orthorhombic F3ORbV (Pbam, No. 55)
functional: r2SCAN+U
bulk modulus: 35 GPa

monoclinic BCsSe3 (P21/c, No. 14)
functional: r2SCAN+rVV10
bulk modulus: 18 GPa

orthorhombic AlLaZn (Pnma, No. 62)
functional: r²SCAN
bulk modulus: 55 GPa

monoclinic As4Ni2Pd2Ti3 (Pm, No. 6)
functional: r²SCAN
bulk modulus: 144 GPa

tetragonal Ru3Si (P4/mmm, No. 123)
functional: r²SCAN
bulk modulus: 304 GPa

hexagonal CaPd2Pt3 (P6/mmm, No. 191)
functional: r²SCAN
bulk modulus: 166 GPa

monoclinic O6SnTa2 (C2/m, No. 12)
functional: r²SCAN
bulk modulus: 101 GPa

hexagonal AlNi12V3 (P-6m2, No. 187)
functional: r²SCAN
bulk modulus: 228 GPa